Simulation summary

WTiIr2Co4 (Amm2) by GGA-PBE (remark: doubtful: it includes the strain energy of another functional's geometry) -> energy of formation -0.26 eV per atom